First-principles data

crystal & theory & remark & electronic reaction energy [eV] & reaction free energy with each gas at 1 bar (200 °C) [eV] & reaction free energy with each gas at 1 bar (300 °C) [eV] & reaction free energy with each gas at 1 bar (400 °C) [eV] \\
\hline
reaction 4 Ir(C2H4)2Cp(g) + 7 SiH2Cl2(g) → Ir4Si5(s) + 4 CpH(g) + 2 SiCl2(g) + 8 C2H4(g) + 10 HCl(g) & RPBE//rev-vdW-DF2 & this method missed its lab check, putting depositions too far uphill & 2.61 & -6.77 & -8.62 & -10.44 \\